When Li3SmY2S6 (space group C2/m) is calculated with r2SCAN meta-GGA, the m_e* along b is 0.46 m_0, the electron effective mass along the a axis is 0.46 m_0 and the conduction-band effective mass normal to the (001) plane is 0.56 m_0.
We ran r2SCAN meta-GGA on Ba2NF (space group R3m) and found that its m_e* in the ab plane is 0.68 m_0 and its electron effective mass along [001] is 0.84 m_0.
We ran r2SCAN+rVV10 on C8H7CuIN3 (space group P-1) and found that its effective mass of electrons at an angle of 14° to the crystallographic c axis is 6.4 m_0, its effective electron mass at 20° to the [111] direction is 10 m_0 and its effective electron mass at 15° to the [1−1−1] direction is 15 m_0.
When Na2Ag2ThTe4 (space group C2/m) is calculated with r2SCAN+rVV10, the effective mass of electrons at an angle of 4° to the crystallographic c axis is 0.36 m_0, the m_e* along b is 0.43 m_0 and the electron effective mass at 4° from the normal to the bc plane is 2.3 m_0.
We ran r2SCAN+U on CaLaFeO4 (space group C222_1) and found that its m_e* along b is 4.7 m_0, its electron effective mass along the a axis is 9.6 m_0 and its electron effective mass along [001] is 14 m_0.
We ran r2SCAN+rVV10 on C4H8Cl4O2Te (space group Cmcm) and found that its electron effective mass along [001] is 0.60 m_0, its m_e* along b is 7.7 m_0 and its electron effective mass along the a axis is 15 m_0.
When BaIr2P2 (space group P3221) is calculated with r2SCAN meta-GGA, the m_e* in the ab plane is 0.79 m_0 and the electron effective mass along [001] is 0.30 m_0.
We ran r2SCAN+U+rVV10 on CsLiMoBr6 (space group C2) and found that its effective electron mass at 21° to the [101] direction is 5.9 m_0, its effective electron mass at 11° to the [10−1] direction is 23 m_0 and its m_e* along b is 32 m_0.
When MgCdSi2P4 (space group I-4) is calculated with r2SCAN meta-GGA, the m_e* in the ab plane is 0.34 m_0 and the electron effective mass along [001] is 0.59 m_0.
We ran r2SCAN+U on CoGa(BO3)2 (space group R-3) and found that its m_e* in the ab plane is 6.7 m_0 and its electron effective mass along [001] is 6.0 m_0.
We ran r2SCAN+rVV10 on Ga2S3 (space group R-3m) and found that its m_e* in the ab plane is 0.24 m_0 and its electron effective mass along [001] is 0.32 m_0.
We ran r2SCAN+U on CaAgCrF6 (space group P-31c) and found that its m_e* in the ab plane is 3.8 m_0 and its electron effective mass along [001] is 2.4 m_0.
We ran r2SCAN meta-GGA on Fr2LiPd3F12 (space group R-3m) and found that its m_e* in the ab plane is 1.9 m_0 and its electron effective mass along [001] is 3.4 m_0.
We ran r2SCAN+U+rVV10 on TlMnFe2Cl8 (space group P1) and found that its electron effective mass m* along a direction tilted 18° from the reciprocal axis b* is 5.9 m_0 and its m_e* (18° from [100]) is 12 m_0.
We ran r2SCAN+rVV10 on RbBaCuCl4 (space group P2_1/m) and found that its m_e* along b is 0.43 m_0, its effective mass of electrons at an angle of 8° to the crystallographic c axis is 0.44 m_0 and its electron effective mass at 8° from the normal to the bc plane is 0.54 m_0.
When BaCoCm2O5 (space group Immm) is calculated with r2SCAN+U, the electron effective mass along [001] is 0.69 m_0, the m_e* along b is 1.1 m_0 and the electron effective mass along the a axis is 1.2 m_0.
When C10H9Cl4N3Pt (space group P2_1/m) is calculated with r2SCAN+rVV10, the m_e* along [101] is 0.23 m_0 and the m_e* along b is 16 m_0.
When CaMg3(CO3)4 (space group R32) is calculated with r2SCAN meta-GGA, the m_e* in the ab plane is 1.6 m_0 and the electron effective mass along [001] is 2.1 m_0.
We ran r2SCAN meta-GGA on RbLiRhF6 (space group P312) and found that its m_e* in the ab plane is 14 m_0.
We ran r2SCAN+rVV10 on NaTl2GaBr4 (space group P2/m) and found that its m_e* along b is 0.27 m_0, its m_e* along [101] is 0.29 m_0 and its effective electron mass at 3° to the [10−1] direction is 0.63 m_0.
We ran r2SCAN meta-GGA on K2Ti2S5 (space group C2/c) and found that its m_e* along b is 1.2 m_0, its effective electron mass at 3° to the [10−1] direction is 1.4 m_0 and its effective electron mass at 11° to the [101] direction is 3.8 m_0.
When C9H4ClErN2O8 (space group P-1) is calculated with r2SCAN+rVV10, the electron effective mass at 24° from the normal to the bc plane is 13 m_0, the effective electron mass at 19° to the [110] direction is 17 m_0 and the effective electron mass at 9° to the [011] direction is 20 m_0.
We ran r2SCAN meta-GGA on La3PuO8 (space group Cmcm) and found that its electron effective mass along the a axis is 13 m_0 and its electron effective mass along [001] is 23 m_0.
We ran r2SCAN+rVV10 on TmInSnCl6 (space group P312) and found that its m_e* in the ab plane is 1.4 m_0 and its electron effective mass along [001] is 1.5 m_0.